First-principles data

* LiNbO3-type ZnSnO3 (R3c, No. 161): PET-MAD-S 1.6 (machine-learned potential) average volume per atom 11.3 Å^3/atom
* γ-Ge3N4 (Fd-3m, No. 227), neutral vacant Ge site (6-fold site), 28-atom supercell, N-rich conditions: SCAN (remark: doubtful: it includes the strain energy of another functional's geometry) E_f 7.12 eV
* Fe5Co2 (Fmmm), Zn substituting for Co, 12.5% Zn: PBE density of electronic states g(E) within roughly 0.4 eV on either side of the Fermi level 0.923 states/eV per atom, spin polarisation in the vicinity of the Fermi level -18.25 %, total magnetization of the cell 60.39 μB, largest local spin magnetic moment μ_spin 2.612 μB
* monoclinic W2Pt4NiSi5 (Pm, No. 6): SevenNet-l3i5 (machine-learned potential) elastic Debye temperature θ_D 249.3 K